| Compound | Case | Functional | Remark | Result |
|---|---|---|---|---|
| tin at the coincidence-lattice interface of iridium (111) with the nitrogen-terminated (111) face of TiN | one solute atom per 1.02 nm², matched at 16:13 surface cells, rotated by 13.9°, TiN strained by 0.8% and 0.8% | r2SCAN | not checked against measurements; an idealized interface, with no sites tried inside the TiN | E_seg,FS (solute, bulk Ir substitutional site to TiN fracture surface, negative if bound) -2.11 eV |
| Mg at the Σ5 (310)[001] symmetric tilt grain boundary in fcc Ir | one solute atom per 0.94 nm² | r2SCAN | not checked against measurements | E_seg^FS (substitutional site in bulk Ir → most stable site on either fracture surface, negative = bound) -1.56 eV |